Calculated properties

[HSE06] wurtzite InN [P63mc], vacancy on N's site, charge +1 (remark: a lower structure may have been missed; this charge state may not be the stable one): indium–vacancy separation for the 3 closest indium atoms = 2.16 Å, separation between the vacancy and its 4th closest In atom = 2.21 Å
[HSE06] alpha-quartz SiO₂, As–C complex (As_Si–C_O), spin state with total moment 1 μB for defect charge +2 and 0 μB for defect charge +1 (remark: it has rearranged away from the named sites; the same atoms are lower as another defect; such values missed their lab check): energy released on relaxing charge state +2 from the equilibrium geometry of charge state +1 to its own = 1.18 eV, Huang–Rhys factor in charge state +2, starting from the geometry of charge state +1 = 32, ħΩ (charge +2, +2/+1 configuration coordinate) = 30 meV, energy released on relaxing charge state +1 from the equilibrium geometry of charge state +2 to its own = 1.50 eV, Huang–Rhys factor in charge state +1, starting from the geometry of charge state +2 = 33, ħΩ (charge +1, +2/+1 configuration coordinate) = 38 meV
[r²SCAN on HSE06 geometries] monoclinic ZrO2 [P21/c], Y on Zr's site next to interstitial H, charge -1, spin 1/2, about C1 symmetry, nucleus: Zr with 7 O at 2.03 to 2.29 Å, 3.32 Å from the atom with the most spin (remark: hardly checked against measurements for such a metal; this charge is never the stable one; the orbital term is left out, and may be large; the isotropic part lacks core polarization; in a test radical the isotropic part was over 25% off the all-electron value): ⁹¹Zr anisotropic hyperfine coupling constant b (A∥ = a + 2b) = -1.34 MHz
[PBE0-D3(BJ) on r²SCAN+rVV10 geometries] borophosphosilicate glass with three B and two P to 14 Si (modelled as Si28B6P4O75), reaction Si-O + HCl → Si-Cl + H-O of one molecule with one Si-O bond, mean over 3 typical bonds (remark: the same calculation in r2SCAN+rVV10 missed its lab check on reaction energies; the glass is a bond-switching model; at some sites the attacked bond doesn't fully break): overall reaction energy from the free gas molecule and guest-free glass to the product (negative if downhill) = 1.15 eV
[a collision-limit estimate on CCSD(T)//PBE0-D3(BJ)] gas-phase reaction AlMeCl2 → AlCl2 + Me (remark: not checked against measurements): upper-limit estimate of log10(k∞ / s⁻¹) at T = 200 °C = -20.9, upper-limit estimate of log10(k∞ / s⁻¹) at T = 300 °C = -14.2, upper-limit estimate of log10(k∞ / s⁻¹) at T = 400 °C = -9.5
[rev-vdW-DF2] atomic Br adsorbed on Sc/Si-terminated ScSi(010) (axes c < a < b): shortest interfacial Br–Sc bond, adsorbate Br to surface Sc = 2.79 Å
[B2GP-PLYP-D3(BJ)//ωB97X-D3(BJ)] gas-phase ion-pair formation e⁻ + MoCl5(SMe) → MoCl5⁻ + SMe⁺ (rearranged) + e⁻ (remark: not checked against measurements): thermodynamic threshold energy at 0 K = 4.76 eV
[DD-RSH-CAM] zircon-type HfSiO₄, Gd-on-Hf substitution (Gd_Hf) (remark: a lower state may be missing; a charge may not be stable; this method missed its lab check on levels): E_ZPL (electron capture, initial charge 0) = 7.43 eV, E_rel (e⁻ capture at q = 0) = 1.44 eV, mean phonon energy ħω for electron capture at q = 0 = 77 meV, lower bound on the Huang–Rhys factor S for electron capture in charge state 0 = 18.8, configuration-coordinate crossing-point barrier for electron capture by the 0 charge state = 6.22 eV, emission peak energy for radiative electron capture in charge state 0 = 5.99 eV
[HSE06] zinc-blende GaP [F4̄3m, cubic], Cd–Mg complex (Cd_Ga–Mg_Ga), minimum-energy configuration at every charge state (remark: not checked against measurements): trap level Et − Ev (0/−1) = 0.02 eV, linear pressure coefficient of ε(0/-1) − E_VBM = 1 meV/GPa, pressure coefficient of the (0/-1) transition level relative to the conduction band, as depth below the CBM = -22 meV/GPa
[HSE06 on r²SCAN+rVV10 geometries] polar o-Hf₀.₅Zr₀.₅O₂ with 6.25% of the cations replaced by Tb and 1.56% of the O sites left vacant as compensation, at zero stress, one Hf₁₅Zr₁₅Tb₂O₆₃ SQS realization, spatially uniform switching, roles of polar and spacer layers exchanged (remark: 4f levels left out): calculated E_gap (at the transition state) = 5.17 eV
[DD-PBE0 on HSE06 geometries] 4H-SiC, pair made of a C-on-Si antisite defect and a vanadium-on-Si substitution, 4H polytype, charge -1, spin 1, on the quasi-cubic site of Si and the quasi-cubic site of Si, about C1 symmetry, nucleus: Si with 4 C at 1.85 to 1.91 Å, 3.17 Å from the atom with the most spin (remark: the isotropic part lacks core polarization): isotropic hyperfine constant a(²⁹Si) = -15.7 MHz, anisotropic part b of the silicon-29 hyperfine interaction (where A∥ = a + 2b) = -0.80 MHz
[r2SCAN] a-InGaZnO (In:Ga:Zn = 3:2:1), In atom (bonded to 5 O; to 6 O without the defect; 3.83 Å from the defect) at an O vacancy (charge 0; the missing O was bonded to 1 In and 2 Ga; nearest metals In at 1.7 Å, Ga at 1.8 Å, Ga at 2.6 Å, Ga at 3.1 Å and In at 3.8 Å) (remark: such values missed their lab check, which had only other elements; a learned potential made the glass): ¹¹⁵In nuclear quadrupole coupling constant (C_Q) = -140 MHz, asymmetry parameter of the nuclear quadrupole interaction = 0.79
[r²SCAN molecular dynamics] amorphous InGaZnO₄ bearing OH, in a rearranged configuration, recoil ejection of Ga(OH) from the surface, 16.61 eV recoil of Ga(OH) as a whole along the outward surface normal, 3 Ga-O bonds to the surface, Ga 2.48 Å below the highest atom, 1.16 nm² cell, 0 K, single trajectory, departing fragment = kicked atoms plus any ligands still attached, minus any atoms that broke away (remark: may be off, as the trajectory didn't conserve energy well; a learned potential made the glass): μ of the departing fragment within its integration spheres at 8.73 fs = 0.00 μB, μ of the departing fragment within its integration spheres at 17.73 fs = 0.00 μB, μ of the departing fragment within its integration spheres at 28.23 fs = 0.00 μB, μ of the departing fragment within its integration spheres at 38.73 fs = 0.00 μB, μ of the departing fragment within its integration spheres at 52.23 fs = 0.00 μB, μ of the departing fragment within its integration spheres at 65.73 fs = 0.00 μB
[transition-state theory with Eckart tunneling on PBE0-D3(BJ)//ωB97X-D3(BJ)] protolytic cleavage of a ligand from NbI₅ by (CH₃)₂NNH₂ yielding Nb(CH₃N(CH₃)NH)I4 and HI in the gas phase (remark: the same calculation in ωB97M-V missed its lab check on rates; part of the path wasn't followed, so the barrier may be higher; overstated, as the saddle lies below the reactants): base-10 logarithm of the limiting high-pressure rate constant k∞ in cm³ molecule⁻¹ s⁻¹ at 100 °C = -15.0, base-10 logarithm of the limiting high-pressure rate constant k∞ in cm³ molecule⁻¹ s⁻¹ at 200 °C = -15.2, base-10 logarithm of the limiting high-pressure rate constant k∞ in cm³ molecule⁻¹ s⁻¹ at 300 °C = -15.4, base-10 logarithm of the limiting high-pressure rate constant k∞ in cm³ molecule⁻¹ s⁻¹ at 400 °C = -15.5
[r²SCAN+rVV10] 6-atom Mn nucleus on a Ti(0001) substrate, most stable configuration found, no reaction with the surface (remark: this method missed its lab check; a larger cell may hold a lower, longer shape; the slab's magnetism may be an artefact; a cluster changed between flat and heaped in this method; its magnetic state differs between methods): single-atom removal energy, referenced to an isolated adatom on the surface = 0.61 eV
[G0W0@ωB97X-D3(BJ)//ωB97X-D3(BJ)] gaseous SiMe2(OEt), name: ethoxodimethylsilicon (remark: not checked against measurements): ionization energy of occupied level 1, counted from the highest, degenerate levels grouped = 7.5 eV, ionization energy of occupied level 2, counted from the highest, degenerate levels grouped = 10.5 eV, ionization energy of occupied level 3, counted from the highest, degenerate levels grouped = 10.7 eV, ionization energy of occupied level 4, counted from the highest, degenerate levels grouped = 11.0 eV, ionization energy of occupied level 5, counted from the highest, degenerate levels grouped = 11.3 eV, ionization energy of occupied level 6, counted from the highest, degenerate levels grouped = 11.7 eV
[r²SCAN with HSE06 band edges] rhombohedral NbLiO₃ [R3c, rhombohedral], Pd-on-Nb substitution (Pd_Nb) (remark: a charge may not be stable; a further charge may be stable; the carriers may be the host's own): lowest stable charge state = -5 e
[optB86b-vdW] AbC AbC-stacked ZrSSe/ZrSe₂ heterobilayer with ZrSSe on top, ordered S-Zr-Se from the bottom, atomic planes listed from the bottom, A/B/C for anions, layers strained to share one in-plane unit cell (remark: not checked against measurements): dipole potential step (upper vacuum relative to lower vacuum) = -22.2 mV, interlayer C-mode frequency (rigid-layer approximation) = 18.0 1/cm, ω_LBM (rigid layers) = 35.3 1/cm
[HSE06 on r²SCAN+rVV10 geometries] P21/c Hf₀.₇₅Zr₀.₂₅O₂ with 3.12% of the cations replaced by Mg, charge-balanced by O vacancies at 1.56% site concentration, zero stress, one Hf₂₃Zr₈MgO₆₃ special quasirandom structure (SQS) (remark: not checked against measurements): shift of the highest occupied level from its position in the polar Pca2_1 phase, using anion alignment = 0.02 eV, conduction band minimum relative to that of the polar Pca21 phase (aligned at the anions) = 0.00 eV
[r2SCAN] a-InGaZnO (In:Ga:Zn = 1:2:1), O atom (bonded to 1 In and 2 Ga; 2.53 Å from the defect) at an O vacancy holding one H (charge -1; as H on metal; the missing O was bonded to 1 In and 2 Ga; nearest metals Ga at 1.9 Å, Ga at 1.9 Å, Zn at 3.0 Å, Ga at 3.1 Å and Ga at 3.2 Å) (remark: such values missed their lab check; a learned potential made the glass; it may ionize in a larger cell; metals trap two of the electrons, and in HSE06 such forms are almost never as stable as charge +1; includes a lasting rearrangement of the glass): ¹⁷O C_Q = 5.07 MHz, asymmetry parameter of the nuclear quadrupole interaction = 0.32
[transition-state theory on r²SCAN+rVV10] c(4×4)β reconstruction of clean GaAs(001), reaction SbH3(g) → SbH2* + H* (dissociative adsorption) at the two atoms of one dimer (bare As and bare As), site: central dimer of a block, cell area: 1.28 nm² (remark: this method missed its lab check on barriers): log10 of the gas-surface reaction rate in s⁻¹ per free site at a reactant gas pressure of 1 Torr and 400 °C = -5.3, log10 of the gas-surface reaction rate in s⁻¹ per free site at a reactant gas pressure of 1 Torr and 550 °C = -3.7, log10 of the gas-surface reaction rate in s⁻¹ per free site at a reactant gas pressure of 1 Torr and 700 °C = -2.6, common logarithm of the rate constant in s⁻¹ for the adsorbed reactant to cross the barrier at 400 °C = 2.5, common logarithm of the rate constant in s⁻¹ for the adsorbed reactant to cross the barrier at 550 °C = 4.4, common logarithm of the rate constant in s⁻¹ for the adsorbed reactant to cross the barrier at 700 °C = 5.6
[HSE06 on r²SCAN geometries] amorphous indium gallium oxide with an atomic In:Ga ratio of 1:1, In atom (bonded to 5 O; 3.64 Å from the defect) at an O vacancy (charge +2; the missing O was bonded to 3 In and 1 Ga; nearest metals In at 2.0 Å, In at 2.1 Å, Ga at 2.3 Å, In at 2.5 Å and Ga at 3.3 Å) (remark: such values missed their lab check, which had only other elements; a learned potential made the glass): ¹¹⁵In nuclear quadrupole coupling constant (C_Q) = -184 MHz
[r2SCAN] chlorine segregated at the Ru(0001)∥O-terminated α-quartz SiO₂(0001) coincidence interface, substituting on the most open Ru site, one solute atom per 0.82 nm², matched at 13:4 surface cells, rotated by 13.9°, SiO₂ strained by -0.9% and -0.9% (remark: not checked against measurements; an idealized interface, with no sites tried inside the SiO2; a lower, rearranged form isn't counted; may depend strongly on the coverage): energy of the segregated solute minus that of the solute on a substitutional site in bulk Ru = -3.66 eV
[RPBE ΔSCF on r²SCAN+rVV10 geometries] pristine tantalum (110) substrate, Hf atom (bonded to 3 N, H and C, and to Ta of the surface) of intact adsorbed HfCp(NMe2)3, θ = 0.81 nm⁻² (remark: not checked against measurements; partly dissociated, with a bond stretched by over 18%; less sure for a transition metal in a compound): core-level Hf 4f7/2 binding-energy shift (relative to Hf bonded to 3 N and 5 C in gaseous HfCp(NMe2)3, after adding the adsorbate-free surface's work function) = -0.49 eV